DFT results

We ran r2SCAN+rVV10//rev-vdW-DF2 on H₂_ads + F_ads → HF_ads + H_ads on silicon-terminated IrSi(011) (indexed with b < a < c) (remark: the same calculation in rev-vdW-DF2 missed its lab check) and found that its activation barrier from the separately adsorbed reactants is 1.44 eV.
When the reaction B-C + H2 → B-H + H-C of one molecule with one B-C bond in amorphous SiBCN containing 8 atomic percent hydrogen (modeled as Si₂₈B₂₄N₅₄C₈H₁₀) (mean over 3 typical bonds) is calculated with r2SCAN on r2SCAN+rVV10 geometries (remark: the same calculation in r2SCAN+rVV10 missed its lab check on reaction energies; the glass is a bond-switching model; this glass's gap and easiest reactions may be those of defects), the reaction energy (from the free gas and the empty glass, negative if favourable) is 0.54 eV.
We ran rev-vdW-DF2//r2SCAN+rVV10 on the reaction SiMe2(tBu)(NMe2) → SiMe2(tBu)* + NMe2* (SiMe2(tBu)(NMe2) = (tert-butyl)(dimethylamino)dimethylsilane) on clean Cu(111) surface (0.88 nm² cell) (remark: r2SCAN+rVV10 missed its lab check on barriers) and found that its activation barrier (from the adsorbed state) is 2.10 eV and its transition-state energy (relative to the separated reactants) is 1.42 eV.
When Si(100)-(2×1):H (one H on each dimer atom) after adsorbing 3.4 HCl per nm² (1.18 nm² cell) is calculated with rev-vdW-DF2//r2SCAN+rVV10 (remark: a rebuilt layer, which a real surface needn't reach; r2SCAN+rVV10 missed its lab check on level shifts), the shift of the vacuum level from the unmodified surface (against the potential deep in the slab) is 0.49 eV.
When interstitial Si in Ta3N5 [Cmcm] (with the pure elements as reservoirs) is calculated with HSE06 (remark: a lower state may be missing; not checked against measurements), the formation energy with Fermi level in mid gap is -1.90 eV, the most stable charge with Fermi level in mid gap is 4 e and the formation energy with Fermi level at valence band top (charge +4) is -6.44 eV.
When gaseous ZrF(NMe2)2 (name: bis(dimethylamido)fluorozirconium) is calculated with ωB97M-V without VV10//ωB97X-D3(BJ) (remark: not checked against measurements), the mean static electronic polarizability is 18.8 Å³.
When Sb-substituted 4H-SiC (P63mc, dopant concentration 7.6×10²⁰ cm⁻³, 1.56% of C positions) (periodic array of neutral dopants, site beside 4 Si (hexagonal), at the undoped r2SCAN lattice, site symmetry 3m, no spin-orbit coupling) is calculated with LAK on r2SCAN geometries (remark: the same calculation in HSE06 missed its lab check; another form is close in energy, and other methods may prefer it), the optical effective mass of the electrons is 0.453 m_e and the unscreened plasma energy is 1.52 eV.
We ran HSE06 ΔSCF on r2SCAN+rVV10 geometries on a surface Si atom (bonded to 3 N, and to Cl of the adsorbate; 0.4 Å below the adsorbate-free surface's top heavy atom; one of 3 alike) beside intact adsorbed BCl3 on bare β-Si₃N₄ (0001) surface (coverage 0.67 per nm²) (remark: its lab check passed, but had no case like this; the surface is metastable, as it has a lower form; at best metastable, as a reacted form is lower) and found that its core-level Si 2p3/2 binding energy (from the vacuum level of the adsorbate-free surface, calibrated to one measured line) is 107.66 eV and its core-level Si 2p3/2 binding-energy shift (relative to the substrate's own line) is 0.85 eV.
We ran DD-PBE0 on V_O in a-In-Ga-O (In:Ga = 2:1) (180-atom sample no. 3, Fermi level at the conduction band minimum, against ½O2) (remark: a learned potential made the glass; not checked against measurements) and found that its lowest formation energy plus long-range migration barrier (charge +2) is 3.15 eV.
We ran PBEsol on o-HfO₂ (Pca2₁, polar) with 1.56% of O sites vacant and uncompensated (stress-free, Hf32O63 cell, uniform polarization reversal with the polar and spacer layers swapping roles) (remark: the same calculation in r2SCAN+rVV10 missed its lab check; another path to the same state is lower; real films switch at far lower fields) and found that its intrinsic coercive field from the path's steepest slope (forward) is 17.7 MV/cm and its intrinsic coercive field from the path's steepest slope (backward) is 17.0 MV/cm.
When Al(CH₃CH(CH₂)CH₃)2F on Al-terminated Al₃Ta(110) is calculated with rev-vdW-DF2, the shortest bond from adsorbate Al to surface Al is 2.63 Å, the shortest bond from adsorbate Al to surface Ta is 2.81 Å, the shortest bond from adsorbate C to surface Al is 2.19 Å, the shortest bond from adsorbate F to surface Al is 1.87 Å, the longest Al-C bond length within the adsorbate is 2.32 Å and the longest C-C bond length within the adsorbate is 1.54 Å.
We ran rev-vdW-DF2 on r2SCAN+rVV10 geometries on one Bi atom on free-standing monolayer h-BN with a single N vacancy (remark: not checked against measurements) and found that its barrier to pass through the sheet from where it lands (from above) is 7.67 eV and its barrier to pass through the sheet from where it lands (from below) is 7.66 eV.
We ran LDA on a HfSe₂ bilayer with antiparallel layers shifting laterally from AbC AcB to AbC BaC stacking order (at -4% biaxial strain, sites lettered from the bottom, anions in capitals) (remark: not checked against measurements; rough, as the gap is nearly or fully closed) and found that its energy of a shear domain wall (Frenkel-Kontorova model) is 0.573 eV/nm, its energy of a tensile domain wall (Frenkel-Kontorova model) is 0.880 eV/nm and its width of a tensile domain wall (Frenkel-Kontorova model) is 6.07 nm.
We ran r2SCAN on an O atom (neighbours Zn at 1.95 Å (which has 4 O), Zn at 1.99 Å (4 O), Zn at 2.11 Å (5 O), In at 2.16 Å (6 O); 3.24 Å from the defect) at an O vacancy holding one H (charge +1; as H on metal; the missing O was bonded to 2 In and 2 Zn; nearest metals Zn at 2.2 Å, In at 2.2 Å, Zn at 2.6 Å, Zn at 2.6 Å and In at 2.7 Å) in amorphous In-Ga-Zn oxide (In:Ga:Zn = 5:1:6) (remark: such values missed their lab check; a learned potential made the glass) and found that its quadrupole coupling C_Q of ¹⁷O is 3.41 MHz and its field-gradient asymmetry η is 0.58.
We ran transition-state theory on r2SCAN on r2SCAN+rVV10 geometries on one Xe atom in Si₂₈B₆P₄O₇₅ model of BPSG with three B and two P for every 14 Si (remark: not checked against measurements; the glass is a bond-switching model; uncertain by an order of magnitude or more; a real film may be far more permeable; in some cells a lower path may be missing, or counted from a lower form of the glass) and found that its log10 of the permeability in mol/(m s Pa) (dilute gas, 25 °C, median over 5 cells) is -62.8, its log10 of the permeability in mol/(m s Pa) (dilute gas, 200 °C, median over 5 cells) is -45.0, its log10 of the permeability in mol/(m s Pa) (dilute gas, 400 °C, median over 5 cells) is -35.9 and its log10 of the permeability in mol/(m s Pa) (dilute gas, 900 °C, median over 5 cells) is -26.7.
When a vacancy of Ga in CuAu-I ordered InGaAs2 [P-4m2] (net spin 0 μB at charge -1 and 1 μB at charge -2) is calculated with r2SCAN (remark: the spin is unsure; may be a broken-symmetry spin state; depends on the cell's size; from an extrapolated curve; such barriers missed their lab check, and real ones can be far lower), the Marcus capture barrier (electron capture at charge -1) is 0.00 eV and the Marcus capture barrier (hole capture at charge -2) is 0.12 eV.
We ran rev-vdW-DF2//r2SCAN+rVV10 on the reaction Zn (adatom) + In (top layer) → Zn (top layer) + In (adatom) (an adatom's exchange into the top layer) on clean InN(10-10) (1.61 nm² cell) (remark: not checked against measurements) and found that its reaction energy is -0.75 eV.
We ran r2SCAN+rVV10 on Zn-doped zincblende AlN (18.8% cation substitution) with charge-compensating vacancies on 6.25% of the N sites (stress-free, one quasi-random Al39Zn9N45 cell) and found that its mean Bader charge of Al is 2.48 e, its mean Bader charge of Zn is 1.00 e and its mean Bader charge of N is -2.35 e.
When the gas-phase dissociation BCl(NH3)⁻ (in loosely held pieces) → B(NH3)⁻ (as loosely held pieces) + Cl is calculated with ωB97M-V//ωB97X-D3(BJ) (remark: not checked against measurements; the ion is at best metastable; a dipole-bound anion wouldn't show in this basis), the dissociation energy at 0 K is 1.14 eV.
When an O atom (in O4Ru; bonded to Ru; accepting an H bond from O; one of 2 alike) of reacted RuO4 (turned into CH3O4Ru (with CH3 from the slab, on Si)) on α-cristobalite SiO2(101) with 2.4 OSiMe3 and 2.4 OH per nm² (coverage 0.61 per nm²) is calculated with r2SCAN on r2SCAN+rVV10 geometries (remark: one of several forms of this termination; other products may be lower; less sure, as electrons probably drifted into a level that the hole pulls down), the Bader charge of O (with the core hole, counting its charge) is -0.51 e and the adsorbate's gain of Bader electrons with the core hole (which overstates the charge transfer) is 0.47.
When Hf₀.₅Zr₀.₅O₂ in the monoclinic P21/c phase (clamped to the polar phase's (001) plane at 0% biaxial strain, in its own lowest orientation, one quasi-random Hf16Zr16O64 cell) is calculated with r2SCAN+rVV10 (remark: not checked against measurements), the shortest edge of the pseudocubic cell is 5.040 Å, the middle edge of the pseudocubic cell is 5.250 Å and the longest edge of the pseudocubic cell is 5.259 Å.
When nickel monosilicide [Pnma] (MnP-type structure, axes b < a < c, in shear on (100) along [010], other stresses relaxed) is calculated with r2SCAN (remark: this method missed its lab check; not well converged with the k-mesh, so an early peak may not be real), the ideal shear strength (first peak of the true stress) is 13.6 GPa and the ratio of the ideal strength to the shear modulus is 0.097.
When Hf₀.₅Zr₀.₅O₂:Ca (Pca2₁, 3.12% cation-site substitution, 1.56% of O sites vacant for charge balance) ((001) film at +2% biaxial strain, one quasi-random Zr16Hf15CaO63 cell, uniform polarization reversal with the polar and spacer layers swapping roles) is calculated with PBEsol (remark: not checked against measurements), the switching barrier is 14.7 meV per formula unit, the energy of the reversed state relative to the start, with the dopants left in place is 9.9 meV per formula unit and the spontaneous polarization (half the charge switched along c) is 43.1 μC/cm².
We ran LDA on R-stacked bilayer MoS₂ sliding from the AbA BcB to the AbA CaC configuration (at +2% biaxial strain, sites lettered from the bottom, anions in capitals) (remark: not checked against measurements) and found that its lattice constant (fixed at the lone layer's with this strain) is 3.183 Å, its change in the electrostatic potential step (vacuum above minus below) is 187.3 mV, its switchable 2D polarization (half the magnitude of the change in the vertical dipole per area) is 0.829 pC/m, its sliding barrier is 21.31 meV per unit cell, its sliding barrier per area is 2.429 meV/Å² and its peak interlayer shear stress is 679 MPa.
When Ba₃Ge₂N₂ [P2₁/m] (r2SCAN structure, axes b < a < c) is calculated with r2SCAN with spin–orbit coupling + Boltzmann transport with a constant mean free path (remark: the same calculation in r2SCAN missed its lab check; without dispersion, so weakly bound layers or chains may lie too far apart; a component's sign depends on the scattering that is assumed; so anisotropic that a polycrystal's value can lie far from the mean; numerically unsure, as it hardly conducts in one direction), the ordinary weak-field Hall coefficient at 295 K (negative if electron-like) (averaged over directions) is -6.40 ×10⁻¹⁰ m³/C.
When SiH₂Cl* ⟶ SiHCl* + H* at the Si-terminated (011) facet of PtSi (lattice constants b < a < c) is calculated with harmonic transition-state theory on RPBE//rev-vdW-DF2, the log10 of the forward rate constant in s⁻¹ (200 °C) is 5.1, the log10 of the forward rate constant in s⁻¹ (300 °C) is 6.3, the log10 of the forward rate constant in s⁻¹ (400 °C) is 7.2 and the log10 of the backward rate constant in s⁻¹ (300 °C, per site at unit coverages) is 5.3.
When the Si adatom on Si-terminated C40 NbSi2(10-10) (top atoms shifted to the lowest form found in the cut's own cell) is calculated with r2SCAN + transition-state theory with r2SCAN vibrations (remark: this method missed its lab check on pure metals' adatoms), the log10 of the defect's own diffusion coefficient in cm²/s at 300 °C (across [010]) is -10.8, the log10 of the surface mass-transport diffusivity δD in cm³/s at 100 °C (across [010], stoichiometric crystal) is -25.3, the log10 of the surface mass-transport diffusivity δD in cm³/s at 300 °C (across [010], stoichiometric crystal) is -19.8 and the log10 of the surface mass-transport diffusivity δD in cm³/s at 400 °C (across [010], stoichiometric crystal) is -18.2.
When B2H6 adsorbed on Si₀.₅Ge₀.₅(100)-(2×1):Cl (1 Cl per dimer atom) (1.22 nm² cell) is calculated with r2SCAN+rVV10 (remark: one random arrangement of the alloy), the change in the cell's dipole moment on adsorption (positive if its positive end points outward) is 0.01 e Å, the zero-point correction to the adsorption energy is 0.02 eV and the harmonic entropy of adsorption (250 °C, 1 bar) is -108 J/(mol K).
We ran r2SCAN on C on N's site next to interstitial H in Si2N2O [Cmc21] (charge 0) and found that its Bader charge of Si (mean over 3 atoms 2.0 Å from the defect's centre) is 3.06 e, its Bader charge of O (one atom 2.6 Å from the defect's centre) is -1.64 e, its Bader charge of O (one atom 2.7 Å from the defect's centre) is -1.64 e, its Bader charge of N (mean over 2 atoms 2.8 Å from the defect's centre) is -2.31 e, its Bader charge of N (one atom 2.9 Å from the defect's centre) is -2.31 e and its Bader charge of O (one atom 3.0 Å from the defect's centre) is -1.64 e.
We ran r2SCAN+rVV10 on Mg-Zr co-doped wurtzite GaN with 12.5% Mg and 12.5% Zr on the cation sites (stress-free, one quasi-random Ga36Mg6Zr6N48 cell, uniform polarization reversal through the layered hexagonal structure) and found that its volume per cation site (at the transition state) is 23.14 Å³, its c/a ratio (at the transition state) is 1.365 and its theoretical band gap (at the transition state) is 1.8 eV.
When SiH3(NMe2) adsorbed on hydroxylated bixbyite In2O3(111), with 3.4 bridging OH per nm² (coverage 0.56 per nm², intact) is calculated with r2SCAN+rVV10 (remark: a bond of the surface opens), the net Bader charge on the adsorbate is 0.38 e and the vacuum level shift on adsorption is 0.21 eV.
We ran ωB97M-V//ωB97X-D3(BJ) on gaseous RuCl3(OH)⁺ (cation of: trichloro(hydroxo)ruthenium) and found that its ground-state spin multiplicity is 2.